Simulation summary

According to GGA-PBE, Sc3Pb intermetallic (space group I4/mmm) has a computed band gap of 0.00 eV.